Computed values

## NaNbO3 (sodium niobium oxide) in Pna2_1
RPBE results
remark: doubtful: it includes the strain energy of another functional's geometry
ΔE (vs. Pm-3m phase): 4.42 meV per atom

## cubic TiBaO3 in Pm-3m, optimization started from an orthorhombic Pmmm cell
PW91 results
ΔE (vs. Pm-3m phase): 0.00 meV per atom

## white tin (Sn)
optB88-vdW results
remark: doubtful
ΔE (vs. Pm-3m phase): -32.70 meV per atom

## cubic perovskite TiPbO3, optimization started from an orthorhombic Pmmm cell
r2SCAN meta-GGA results
remark: doubtful: it includes the strain energy of another functional's geometry
ΔE (vs. Pm-3m phase): -0.01 meV per atom

## Ti3Nb intermetallic in Amm2
PET-OMAD-S (machine-learned potential) results
ΔE (vs. Pm-3m phase): -49.68 meV per atom

## LaAlO3 (lanthanum aluminum oxide) in Imma
MACE-MPA-0+D3(BJ) (machine-learned potential) results
ΔE (vs. Pm-3m phase): -5.35 meV per atom

## BiAlO3 (bismuth aluminum oxide) in P4mm
DFT (PBEsol) results
ΔE (vs. Pm-3m phase): -45.58 meV per atom

## PbZrO3 (lead zirconium oxide) in Amm2
vdW-DF-cx results
ΔE (vs. Pm-3m phase): -21.55 meV per atom

## Sb in P6_3/mmc
DFT (PBEsol) results
remark: doubtful
ΔE (vs. Pm-3m phase): 185.7 meV per atom

## cubic SnBaO3 in Pm-3m, input structure: Amm2 (No. 38)
MACE-MPA-0 (machine-learned potential) results
ΔE (vs. Pm-3m phase): 0.00 meV per atom

## tetragonal SrZrO3 in I4/mcm
r2SCAN meta-GGA results
remark: doubtful: it includes the strain energy of another functional's geometry
ΔE (vs. Pm-3m phase): -40.80 meV per atom

## PbHfO3 (lead hafnium oxide) in P4mm
HSE06 hybrid DFT results
remark: doubtful: it includes the strain energy of another functional's geometry
ΔE (vs. Pm-3m phase): -34.98 meV per atom

## hexagonal AlYO3 in P6_3/mmc
DFT (PBEsol) results
remark: doubtful
ΔE (vs. Pm-3m phase): -21.45 meV per atom

## CsHgBr3 in P63/mmc
PET-OMat-S+D3(BJ) (machine-learned potential) results
ΔE (vs. Pm-3m phase): -4.02 meV per atom

## TaRu3 intermetallic in R-3m
DFT-LDA results
remark: doubtful: it includes the strain energy of another functional's geometry
ΔE (vs. Pm-3m phase): -2.18 meV per atom

## CuHg3 intermetallic in I4/mmm
DFT (PBE) results
remark: doubtful: it includes the strain energy of another functional's geometry
ΔE (vs. Pm-3m phase): -3.39 meV per atom

## Bi in P4/nmm
PBE+D3(BJ) results
remark: doubtful: it includes the strain energy of another functional's geometry
ΔE (vs. Pm-3m phase): -20.07 meV per atom

## In in Im-3m
LDA (VWN) results
remark: doubtful: it includes the strain energy of another functional's geometry
ΔE (vs. Pm-3m phase): -60.72 meV per atom